Calculated properties

Ta2Mo4C3N3 in P3m1, No. 156 was studied in PBEsol (remark: doubtful), where its electrical resistivity at 300 K equals 31.1 uOhm cm.
Within PBEsol, the Ca-Cu compound Ca2Cu3 in Immm, No. 71 is found to have an electrical resistivity at 300 K of 12.5 uOhm cm.
the titanium vanadium tungsten nitride TiV2WN4 in P3m1, No. 156 was studied in PBEsol (remark: doubtful), where its electrical resistivity at 300 K equals 41.6 uOhm cm.
the scandium platinum silicide ScPt2Si2 in C2/m, No. 12 was studied in r2SCAN, where its electrical resistivity at 300 K equals 17.8 uOhm cm.
Within r2SCAN, LaScPS in R3m, No. 160 is found to have an electrical resistivity at 300 K of 17.7 uOhm cm.
Ca2CuSi in Amm2 was studied in r2SCAN, where its electrical resistivity at 300 K equals 28.8 uOhm cm.
the Ti-Al compound TiAl4 in I4/m, No. 87 was studied in PBEsol, where its electrical resistivity at 300 K equals 32.7 uOhm cm.
the Hf-Ti-Zn-Cu compound HfTiZnCu in P4mm, No. 99 was studied in r2SCAN, where its electrical resistivity at 300 K equals 23.1 uOhm cm.
the Nb-Ti-Mo compound Nb4Ti3Mo2 in P-3m1, No. 164 was studied in r2SCAN, where its electrical resistivity at 300 K equals 58.8 uOhm cm.
Within PBEsol, the tungsten molybdenum carbide WMo3C4 in Pmm2, No. 25 is found to have an electrical resistivity at 300 K of 8.4 uOhm cm.
Within PBEsol, the Ir-Pt compound IrPt in P4/mmm, No. 123 is found to have an electrical resistivity at 300 K of 8.0 uOhm cm.
Within PBEsol, the strontium platinum antimonide SrPtSb in P-6m2, No. 187 (remark: doubtful: two programs disagree under PBEsol) is found to have an electrical resistivity at 300 K of 28.5 uOhm cm.
TaRu3 in I4/mmm was studied in PBEsol, where its electrical resistivity at 300 K equals 16.4 uOhm cm.
Nb2Ta2CN3 in Pm, No. 6 was studied in PBEsol, where its electrical resistivity at 300 K equals 19.7 uOhm cm.
Si4C3Ge in P-43m (+3% biaxial strain in the (001) plane, other dimensions held) was studied in PBEsol (remark: doubtful), where its electrical resistivity at 300 K equals 46.7 uOhm cm.
Within PBEsol, the Pd-In-Sn compound Pd6InSn in Fm-3m, No. 225 is found to have an electrical resistivity at 300 K of 21.4 uOhm cm.
Within PBEsol, the tantalum molybdenum silicide Ta5MoSi2 in P-4m2, No. 115 (remark: doubtful) is found to have an electrical resistivity at 300 K of 109.5 uOhm cm.
Within r2SCAN, the Ti-Ta-Mo-Ir compound TiTaMoIr in F-43m, No. 216 is found to have an electrical resistivity at 300 K of 11.1 uOhm cm.
Within r2SCAN, Mo4InGeC2 in P-6m2 is found to have an electrical resistivity at 300 K of 40.9 uOhm cm.
the Al-Sc-Sn compound Al2ScSn in P4/mmm, No. 123 (in the unit cell of Mg2ScSn) was studied in r2SCAN, where its electrical resistivity at 300 K equals 23.6 uOhm cm.
Within PBEsol, Hf4CN3 in Cmmm (on the lattice of Ti4CN3) is found to have an electrical resistivity at 300 K of 6.0 uOhm cm.
the Ba-Mg compound BaMg in P4/mmm, No. 123 was studied in r2SCAN, where its electrical resistivity at 300 K equals 29.2 uOhm cm.
Within PBEsol, the Au-Li compound Au4Li in I4/mmm, No. 139 is found to have an electrical resistivity at 300 K of 3.6 uOhm cm.
W3TaGeSi7 in P4mm, No. 99 was studied in r2SCAN, where its electrical resistivity at 300 K equals 19.9 uOhm cm.
the barium titanium tantalum oxide Ba2TiTaO6 in Fm-3m, No. 225 was studied in PBEsol, where its electrical resistivity at 300 K equals 14.0 uOhm cm.
Within PBEsol, the Hf-Nb-In compound Hf2NbIn in P4/mmm, No. 123 is found to have an electrical resistivity at 300 K of 38.1 uOhm cm.
Within PBEsol, the hafnium tantalum niobium carbide HfTaNbC3 in P3m1, No. 156 (+2.4% equibiaxial strain in (11-20), other strain components zero) is found to have an electrical resistivity at 300 K of 25.6 uOhm cm.
Within PBEsol, Y2ZnAl in Fm-3m is found to have an electrical resistivity at 300 K of 33.1 uOhm cm.
the Sc-Al-Ga compound ScAlGa in Cmcm, No. 63 (in the unit cell of ScAlSi) was studied in PBEsol, where its electrical resistivity at 300 K equals 22.7 uOhm cm.
Ta4CN3 in Pm, No. 6 was studied in PBEsol, where its electrical resistivity at 300 K equals 94.2 uOhm cm.
Within PBEsol, the Ba-Sr-Na compound Ba2SrNa in Cmm2, No. 35 (in the unit cell of Ba2SrCa) is found to have an electrical resistivity at 300 K of 56.7 uOhm cm.
Within r2SCAN, the yttrium nickel aluminum germanide Y3NiAl3Ge2 in P-62m, No. 189 is found to have an electrical resistivity at 300 K of 47.3 uOhm cm.